DFT results

GGA-PBEsol run on CaAs2(010) surface (P2_1/m, No. 11), 7.5 Å thick film finished: work function = 3.73 eV
GGA-PBEsol run on Nb2Rh (I4/mcm), (100) surface, 9.3 Å film finished: work function = 4.02 eV